Ag2Li2TiS4 in I-42m, -2% uniaxial strain along [001] | GGA-PBEsol | calculated direct band gap 1.876 eV
CaIn2O4 in I4/mmm | rev-vdW-DF2 | calculated band-gap energy 0.50 eV [lab value: CaIn2O4 (Pnma): band gap = 3.2 eV (powder, approximate, RuO2-loaded photocatalyst)]